DFT results

r2SCAN+rVV10 gives HfI4 adsorbed on fluorinated monoclinic HfO2(-111), with 18.3 F per nm² (coverage 0.76 per nm², intact) (remark: the surface is metastable, as it has a lower form; at best metastable, as a reacted form is lower in r2SCAN+rVV10; a bond of the surface opens) a shortest bond from adsorbate I to surface Hf of 2.96 Å, a shortest bond from adsorbate Hf to surface F of 2.18 Å and a largest change in Hf-I bond length on adsorption of 0.400 Å.